Calculated properties

DFT-r2SCAN predicts that a neutral Ga-on-Sc antisite (next to 2 Au and 5 Ga) in Sc4AuGa3 (Pmm2) (32-atom cell, from the pure elements) has a defect formation energy of 1.58 eV.
DFT-HSE06 predicts that the neutral In<sub>Sb</sub> defect (next to 3 B) in InB<sub>4</sub>Sb<sub>5</sub> (Cm) (30-atom supercell, referenced to the pure elements) (remark: doubtful: it includes the strain energy of another functional's geometry) has a defect formation energy of 0.91 eV.
DFT-r2SCAN predicts that the neutral Vac<sub>O</sub> defect (3-fold site) in InAgSeO<sub>5</sub> (C2/c) (32-atom supercell, referenced to the pure elements) has a defect formation energy of 2.84 eV.
MACE-MPA-0 (machine-learned potential) gives the neutral Ti<sub>Sn</sub> defect in SnCuTi<sub>2</sub> (P4/mmm) (32-atom supercell, referenced to the pure elements) a defect formation energy of 1.24 eV.